## wurtzite GaN in P63mc, Sr on Ga's site, charge +1, spin 1, about Cs symmetry, nucleus: Ga with 4 N at 1.91 to 1.96 Å, 1.96 Å from the atom with the most spin, mean of 2 alike
hybrid DFT (HSE06) results
remark: the isotropic part lacks core polarization
isotropic ⁶⁹Ga hyperfine coupling a: -44.5 MHz
axial ⁶⁹Ga hyperfine coupling b (A∥ = a + 2b): -0.66 MHz

## silicon carbide (SiC) in P63mc, 6H polytype, in shear on (0001) along [1-100], other stresses relaxed
DFT (r2SCAN) results
true shear stress (at 1.4% shear strain): 2.46 GPa
true shear stress (at 3.5% shear strain): 6.11 GPa
true shear stress (at 7% shear strain): 12.0 GPa
true shear stress (at 10.5% shear strain): 17.5 GPa
true shear stress (at 14% shear strain): 22.4 GPa
true shear stress (at 17.5% shear strain): 26.4 GPa

## corundum (aluminum oxide), substitutional Hg on the Al site, net spin 1 μB at charge 0 and 0 μB at charge -1
HISS results
mass-weighted displacement ΔQ between the charge states (0/-1): 4.32 amu^½ Å
largest displacement of an atom between the charge states (0/-1): 0.28 Å

## inward diffusion of C at the Ni-terminated δ-Ni2Si(100) surface, axes b < a < c, 1.9 C atoms/nm², from its most stable site up to 2.15 Å deep to that 2.15 to 4.3 Å deep
BEEF-vdW on rescaled rev-vdW-DF2 geometries results
remark: not checked against measurements; the saddle leads to a state with a displaced host atom
overall barrier (without zero-point energy): 1.40 eV